Simulation summary

Calculations on Au2 Cu2 Sb1 Sn1 [I4mm] ((001) in-plane biaxial strain of +2%, no out-of-plane cell relaxation) with r2SCAN (remark: without LO-TO splitting) yield a highest-frequency Γ mode without LO–TO splitting of 164 cm-1.
Calculations on Mo2 S1 Se2 Te1 [Pm] with rVV10 (remark: doubtful) yield a me* of 0.75 m₀.
With rev-vdW-DF2, we obtain for Co1 Se2 Ti3 Zr3 [P-62m] a cell volume per atom of 17.1 Å³/atom.
Calculations on RuSi [Pnma] with PBEsol+DMFT yield a largest long-lived d-shell local moment in the paramagnetic state of 0.078 μ_B, a max. instantaneous d moment of 1.434 μ_B and a m*/m_band of 1.144.
Calculations on O7 Sc1 Si2 Y1 [C2] with rev-vdW-DF2 (remark: doubtful: it includes the strain energy of another functional's geometry) yield an E_mix (ref. Y2Si2O7 and Sc2Si2O7, both C2/m) of -1.858 meV per atom.
With LDA, we obtain for AgIn2S3I [Cm] a cell volume per atom of 26.3 Å³/atom.
With PBEsol, we obtain for Ge1 Mn1 Zn1 [P4/nmm] (remark: not the ground state) a net magnetic moment μ of 0.61 μB per atom.
With r2SCAN, we obtain for Ag3 Au1 Se2 [R32] (uniaxially strained by -1% along [11-20]) an average Poisson strain of 0.408 %.
With PBEsol, we obtain for Mg1 Rh5 [R32] (biaxially strained by -1.2% in the (0001) plane) a lowest zone-centre optic mode frequency (negative when imaginary) of 120.9 cm-1.
With LDA, we obtain for L12 Pt3Al ((110) in-plane biaxial strain of +1.6%, no out-of-plane cell relaxation) a lowest zone-centre optic mode frequency (negative when imaginary) of 92.67 cm-1.
Calculations on AlCu [Cm] with HSE06 yield a N(E) within ~0.2 eV of EF of 0.171 states/eV per atom.
With LDA, we obtain for B1 Co1 Zn1 [P4/nmm] a calculated electronic band gap of 0.00 eV.